First-principles data

mBEEF gives Mn2Ge (P63/mmc) (-1% uniaxial strain along [0001]) a near-Fermi-level density of states (DOS, window half-width ≈ 0.2 eV) of 0.513 states/eV per atom, a spin polarization near E$_{F}$ of -22.42 % and a largest single-site spin moment (m$_{max}$) of 3.355 μB.